Calculations on tetragonal YCd4SbS2O2 (space group P4/mmm) with PBE (remark: doubtful: the cell and its end members may not have kept one structure) yield an enthalpy of mixing ΔH_mix from the P4/mmm end members YCd4SbO4 and YCd4SbS4 of 130.4 meV per atom. With PBEsol, we obtain for orthorhombic YCd4SbS3O (space group Pmmm) (remark: doubtful: it includes the strain energy of another functional's geometry) an enthalpy of mixing ΔH_mix from the P4/mmm end members YCd4SbO4 and YCd4SbS4 of 48.08 meV per atom.